Calculated properties

[ωB97X-D3(BJ)] saddle point for the gas-phase TaBr5 + PH3 → Ta(PH2)Br4 + HBr protonolysis reaction, S = 0 pathway: Ta-Br distance (breaking bond) = 2.87 Å, Ta-Br Mayer bond order (breaking bond) = 0.47, H-P distance (breaking bond) = 1.97 Å, H-P Mayer bond order (breaking bond) = 0.23, Ta-P distance (forming bond) = 2.57 Å, Ta-P Mayer bond order (forming bond) = 0.93